DFT results

[PBE+D3] trigonal ZnCdCaO₃ [P3m1]: theoretical electronic band gap = 0.68 eV